Task: estimate the r2SCAN+rVV10 result for a 4-atom Sb cluster on bare MgO(100) (lowest heaped or upright form).
Answer: shortest Sb-Sb distance in the cluster 2.82 Å, d_min to surface O 3.22 Å, Bader net charge on the supported cluster (positive = electron-deficient) -0.05 e, Hirshfeld-partitioned net spin moment on the supported cluster 0.0 μ_B and adhesion energy of the cluster to the support, without cluster relaxation energy (positive = attractive) 0.74 eV